First-principles data

BiVO₃ (space group P2₁/c)
functional: r2SCAN+U
formation energy: -1.93 eV/atom

Li₂Mg₃SnB₄ (space group P-3m1)
functional: r²SCAN
calculated band gap: 0.00 eV

Bi4O4I3Cl (space group Amm2), (010) surface
functional: r2SCAN+rVV10
surface energy: 0.60 J/m2

TaV₂C₃ (space group P-3m1)
functional: r²SCAN
magnetic moment: 0.00 μB/atom

Cs4B6Sb11 (space group C2/m)
functional: HSE
remark: with spin-orbit coupling
energy above competing phases: 42 meV/atom

Pt₂TaO₆ (space group P4₂/mnm)
functional: r²SCAN
volume: 11.5 Å³/atom

TlBiS4 (space group P4/nbm)
functional: HSE
calculated band gap: 0.79 eV

ordered CdAs₀.₂₅P₀.₇₅ (space group P2₁), (100) surface
functional: r2SCAN+rVV10
surface energy: 0.72 J/m2